| compound | system | theory | remark | result |
|---|---|---|---|---|
| O vacancy near the interface of HfO₂/SiO₂ on Si(110) | 0.4 Å into the amorphous SiO2 from interface 3, the second interface of SiO2 with HfO2, total charge 0, reaction: Si-Si + H2 → Si-H + H-Si | HSE06 + transition-state theory with a kT/h prefactor | one path at one site in one model; the reactants have a lower arrangement; not checked against measurements | log10 of the zero-point-corrected forward rate per second (at 125 °C) -15.3; log10 of the zero-point-corrected forward rate per second (at 400 °C) -3.5 |
| zircon-type HfSiO₄ | (V_Hf–F_O) defect complex, charge 0, spin 1/2, about C1 symmetry, nucleus: O with 1 Si at 1.61 Å and 2 Hf at 2.13 to 2.27 Å, 2.73 Å from the atom with the most spin | r2SCAN on HSE06 geometries | this charge is never the stable one | net spin on the atom (in its Voronoi cell) 0.034 electrons |
| amorphous Al2O3 on monolayer WSe2 | O atom (bonded to 2 Al at 1.71 to 1.75 Å with an angle of 132°; 0.0 Å from the defect's centre; 1.3 Å into the amorphous Al2O3 from the interface) at an O dangling bond (backed by two Al) (charge -1; 1.3 Å into the amorphous Al2O3 from the interface) in a stack | HSE06 ΔSCF on HSE06+D3(BJ) geometries | atoms' shifts narrowly missed their lab check; one small model of the interface | core-level O 1s binding-energy shift (relative to the same atom without the defect) -3.73 eV |
| wet-chemical oxidation of the Si-H bond in a Si(SiH₃)₃-H cluster representing silicon by aqueous HO₂⁻ | multi-step oxidation in 1 M etchant, no added explicit water molecules | ωB97M-V/SMD//B3LYP-D4 | this method missed its lab check; probably too high, as this functional overestimates saddles with a long O-O bond; with so few waters the separated reactants lie too high, so the etchant seems too reactive | electronic energy of the second transition state relative to the separated reactants (H-O forms, Si-H breaks and O-O breaks) 33.5 kJ/mol |